DFT results

crystal  system  method  remark  result
Hf-site Zn near the a-HfO2/a-InGaZn4O7 interface  2.5 Å deep in the a-HfO2 layer measured from interface 1, bonded to 7 O  TASK  one site in one model; a metastable level in HSE06; the same calculation in HSE06 missed its lab check  +1/0 CTL referenced to the VBM of amorphous InGaZn4O7 0.18 eV; 0/-1 CTL referenced to the VBM of amorphous InGaZn4O7 1.02 eV; -1/-2 CTL referenced to the VBM of amorphous InGaZn4O7 0.46 eV
O-site N near the a-Al2O3/a-InGaZn4O7 interface  layer: amorphous Al2O3, distance from interface 1: 0.0 Å, bonded atoms: 2 Al + 2 Zn  r²SCAN  one site in one model; a metastable level in HSE06; the glass itself may hold the carrier; includes a wider rearrangement of the stack; the same calculation in HSE06 missed its lab check  +2/-1 CTL referenced to the VBM of amorphous InGaZn4O7 0.68 eV